delafossite CuGaO2 (R-3m) | LDA | ΔHf -1.64 eV/atom
Ti2CrCN2 (Immm), (001) surface, 13.3 Å film | optB88-vdW | work function 3.34 eV
ScSbSe2Te (P1), neutral Se self-interstitial, 40-atom supercell, referenced to the pure elements | r2SCAN+rVV10 | formation energy 1.07 eV
(100) AlGa2As3 surface (C2), thickness t = 6.0 Å | PBEsol+D3 | electron affinity 4.77 eV
(100) AuSrP surface (I4_1md), thickness t = 4.3 Å | PBEsol | electron affinity 1.81 eV
In2FeO4 (I4_1/amd) | r2SCAN | a-axis length 6.345 Å | unit cell dimension c 8.974 Å
(101) La2SbO2 surface (I4/mmm), thickness t = 7.7 Å | OFR2 (remark: doubtful: the cells may differ in a second way, such as a distortion that only some of them made, so their differences needn't come from the stated change) | near-Fermi-level density of states (DOS, window half-width ≈ 0.2 eV) 0.264 states/eV per atom
(100) AlZnFe2 surface (I-4m2), thickness t = 3.6 Å | PBEsol+DMFT | largest lasting magnetic moment of any d shell in the paramagnetic regime 1.718 μB | maximum instantaneous local moment of a d shell 2.286 μB | quasiparticle mass enhancement factor m*/mb 3.704